DFT results

compound  symmetry  case  method  remark  result
Cu<sub>2</sub>Be<sub>2</sub>O<sub>5</sub>  Pmna, No. 53  -  DFT (r2SCAN)  -  calculated direct gap E<sub>g</sub>^dir 0.27 eV
BeAl<sub>2</sub>Ge<sub>2</sub>As<sub>4</sub>  C2, No. 5  -  r²SCAN+rVV10  -  average volume per atom 21.4 Å^3/atom
Co8Ni3  C2/m  -  DFT (r2SCAN)  -  net magnetic moment μ 1.52 Bohr magnetons per atom
Nb<sub>2</sub>Te<sub>5</sub>  P2/m, No. 10  -  r²SCAN+rVV10  -  net magnetic moment μ 0.00 Bohr magnetons per atom
TaV<sub>4</sub>N<sub>5</sub>  P-6m2, No. 187  -  DFT (r2SCAN)  -  rigidity modulus 265 GPa; elastic modulus (E) 636 GPa
Ti<sub>2</sub>SiN<sub>4</sub>  Fd-3m, No. 227  -  DFT (r2SCAN)  -  ρ 4.30 g/cm^3; cohesive energy of the solid 6.14 eV per atom; electronic density of states at the Fermi level N(E<sub>F</sub>) 0.053 per eV per atom
BaFe<sub>2</sub>N<sub>2</sub>  Ibam, No. 72  -  DFT (r2SCAN)  -  E<sub>f</sub> -0.44 eV per atom
HfHO(102) surface  P-4m2, No. 115  -  r²SCAN+rVV10  -  surface energy per unit area 1.78 J/m²
Rb<sub>2</sub>PaHfTe<sub>6</sub>  Fm-3m, No. 225  -  r²SCAN+rVV10  -  ρ 5.87 g/cm^3; energy above the convex hull of competing phases 85 meV per atom; cohesive energy of the solid 4.01 eV per atom; electronic density of states at the Fermi level N(E<sub>F</sub>) 0.33 per eV per atom
eta-carbide-type Ti<sub>4</sub>Cu<sub>2</sub>O  -  -  DFT (r2SCAN)  -  rigidity modulus 88 GPa; elastic modulus (E) 224 GPa
Ba<sub>2</sub>Zn<sub>11</sub>Mn<sub>2</sub>As<sub>2</sub>Te<sub>6</sub>Se<sub>6</sub>  P222<sub>1</sub>, No. 17  -  r²SCAN+rVV10  -  rigidity modulus 27 GPa; elastic modulus (E) 70 GPa
ZrNbSi<sub>2</sub>  Amm2, No. 38  -  DFT (r2SCAN)  -  ρ 6.08 g/cm^3; energy above the convex hull of competing phases 92 meV per atom; cohesive energy of the solid 6.14 eV per atom; electronic density of states at the Fermi level N(E<sub>F</sub>) 0.50 per eV per atom
Ni<sub>3</sub>AuS<sub>4</sub>  R-3m, No. 166  double counting: fixed, bands: pbesol, kelvin: 600  PBEsol+DMFT at 600 K with a fixed double counting  -  DMFT magnetic-ion character of the band-edge states (lesser of the two edge values, 0 if there is no gap or a broad band defines it) 0.00 %
BeB<sub>12</sub>N<sub>2</sub>(12-32) surface  R-3m, No. 166  -  DFT (r2SCAN)  may be polar  surface energy per unit area 3.44 J/m²
La4As3  I-43d  -  DFT (r2SCAN)  -  ρ 6.60 g/cm^3; energy above the convex hull of competing phases 40 meV per atom; cohesive energy of the solid 5.01 eV per atom; electronic density of states at the Fermi level N(E<sub>F</sub>) 1.10 per eV per atom
Cu<sub>16</sub>Fe<sub>6</sub>O<sub>17</sub>  C2, No. 5  -  hybrid DFT (HSE06)  -  max. atomic moment 3.67 μB; saturation magnetization 0.00 T; energy advantage of parallel spin alignment over the best alternative arrangement -306 meV per magnetic atom
Co<sub>2</sub>GeO<sub>4</sub>  I-42d, No. 122  -  DFT (r2SCAN)  -  ρ 5.00 g/cm^3; energy above the convex hull of competing phases 54 meV per atom; cohesive energy of the solid 4.94 eV per atom
RbLiFe2O4  Pna21  -  r²SCAN+U  -  average volume per atom 15.2 Å^3/atom
NaLuGe  Pnma  -  the RPA on the rivals' mixture (on r²SCAN's orbitals)  -  RPA energy relative to competing phases 66 meV per atom
LaTh<sub>3</sub>Fe<sub>8</sub>Ge<sub>8</sub>  P4/mmm, No. 123  double counting: fixed, bands: pbesol, kelvin: 600  PBEsol+DMFT at 600 K with a fixed double counting  -  DMFT magnetic-ion character of the band-edge states (lesser of the two edge values, 0 if there is no gap or a broad band defines it) 0.00 %
Ti<sub>3</sub>Mn<sub>4</sub>Al  Im-3m, No. 229  -  DFT (PBEsol)  -  average volume per atom 12.7 Å^3/atom
Hf<sub>3</sub>WN<sub>6</sub>  P222<sub>1</sub>, No. 17  -  DFT (r2SCAN)  -  ρ 10.82 g/cm^3; energy above the convex hull of competing phases 10 meV per atom; cohesive energy of the solid 7.05 eV per atom
ScTa<sub>3</sub>N<sub>6</sub>  Ia-3, No. 206  -  r²SCAN+rVV10  -  calculated direct gap E<sub>g</sub>^dir 0.61 eV
PdCrSe<sub>3</sub>  P-31m, No. 162  -  r²SCAN+rVV10  -  ρ 6.68 g/cm^3; energy above the convex hull of competing phases 49 meV per atom; cohesive energy of the solid 3.80 eV per atom; electronic density of states at the Fermi level N(E<sub>F</sub>) 0.33 per eV per atom